With GGA-PBEsol, we obtain for 4H-carborundum (P6_3mc) (input structure in space group P63mc) an energy relative to the R3m structure of -0.39 meV/atom.